DFT results

Q: What does r2SCAN give for monoclinic Zn2Au8Mg (C2/m)?
A: The Zn quadrupolar coupling constant C_Q (absolute value) is 6.75 MHz and the highest Zn NQR frequency is 1.88 MHz.

Q: What does r2SCAN give for tetragonal Al2ZrMg (P4/mmm)?
A: The C_abs/V of a small sphere in water (400–700 nm) is 14 μm²/μm³ and the C_abs/V of a small sphere in water (700–1350 nm) is 6.2 μm²/μm³.

Q: What does r2SCAN give for YRhAs (P21/m)?
A: The number of 4d electrons per yttrium atom in filled states is 2.2, the DOS-weighted average of E − E_F over occupied Y 4d states is -2.63 eV, the number of 4d electrons per rhodium atom in filled states is 8.4, the DOS-weighted average of E − E_F over occupied Rh 4d states is -2.28 eV, the number of 4s electrons per arsenic atom in filled states is 1.5 and the DOS-weighted average of E − E_F over occupied As 4s states is -11.65 eV.

Q: What does r2SCAN give for monoclinic Au6PdMg2 (C2/m)?
A: The number of 4d electrons per palladium atom in filled states is 9.6, the DOS-weighted average of E − E_F over occupied Pd 4d states is -2.74 eV, the number of 5d electrons per gold atom in filled states is 9.8 and the DOS-weighted average of E − E_F over occupied Au 5d states is -4.61 eV.

Q: What does HSE06 give for rhombohedral SrUB2O6 (R-3)?
A: The theoretical E_gap is 3.43 eV.

Task: estimate the r2SCAN result for tetragonal AgCu3 (P4/nmm).
Answer: cell volume per atom 12.9 A^3/atom

Task: estimate the r²SCAN+rVV10 result for SrCaNi3 (P3m1).
Answer: elastic constant C11 129 GPa, elastic constant C12 45.3 GPa, elastic constant C13 9.1 GPa, elastic constant C33 56.4 GPa, elastic constant C44 6.8 GPa and elastic constant C14 -0.8 GPa

Task: estimate the r2SCAN result for monoclinic ZrMg2 (C2/m).
Answer: reflectance at a wavelength of 450 nm 60 %, reflectance at a wavelength of 550 nm 61 %, reflectance at a wavelength of 633 nm 60 % and reflectance at a wavelength of 650 nm 60 %

Q: What does r2SCAN give for orthorhombic Au2MoTi2 (Cmmm)?
A: The Mo quadrupolar coupling constant C_Q (absolute value) is 4.56 MHz and the highest Mo NQR frequency is 1.34 MHz.

Task: estimate the HSE06 result for rhombohedral PuNa2KI6 (R3).
Answer: theoretical E_gap 2.88 eV

Task: estimate the r²SCAN+rVV10 result for triclinic C18H18GeSn (P-1).
Answer: convex hull distance ΔE_hull 218 meV/atom, atomisation energy per atom 4.89 eV atom⁻¹, ρ 1.73 g/cm^3 and E_form (SOC) 0.065 eV atom⁻¹

Q: What does r2SCAN give for orthorhombic PdNiB (Fdd2)?
A: The cell volume per atom is 10.8 A^3/atom.

Task: estimate the r²SCAN+rVV10 result for BaCa3Pt (Pmn21).
Answer: ε_2 at 0.5 eV excluding the intraband (Drude) term 61, ε_2 at 0.75 eV excluding the intraband (Drude) term 43, ε_2 at 1 eV excluding the intraband (Drude) term 30, ε_2 at 1.25 eV excluding the intraband (Drude) term 22, ε_2 at 1.5 eV excluding the intraband (Drude) term 16 and ε_2 at 2 eV excluding the intraband (Drude) term 7.6

Q: What does r2SCAN give for monoclinic Cu3MgP2 (C2/m)?
A: The bare Drude plasma energy is 3.23 eV, the unscreened plasma energy (minimum over polarisation directions) is 2.99 eV, the lowest plasmon energy ħω_pl is 17.79 eV, the solar absorptivity of the opaque material is 56 %, the luminous transmittance of a 10 nm thick film is 29 % and the hyperbolic window width is 0.00 eV.

Q: What does r2SCAN give for monoclinic HfNa2Se3 (C2/m)?
A: The ΔH_f is -1.54 eV atom⁻¹.

Task: estimate the r2SCAN result for NbPd14Sb (P4/mmm).
Answer: C_abs/V of a small sphere in water (400–700 nm) 13 μm²/μm³ and C_abs/V of a small sphere in water (700–1350 nm) 3.3 μm²/μm³